We ran r²SCAN + T-matrix and Boltzmann transport on Co on Zn's site in ZnInGaO4 (R3m) (ordered model, neutral, 3 unpaired electrons, 1e20 defects/cm³, 300 K, relaxation-time approximation) (remark: this method missed its lab check; leaves out scattering by the defect's spin or reorientation; the real, disordered material conducts heat much less well) and found that its phonon frequency f_50 at 50% of the accumulated κph is 1.8 THz and its Λph at 50% cumulative κph is 160 nm.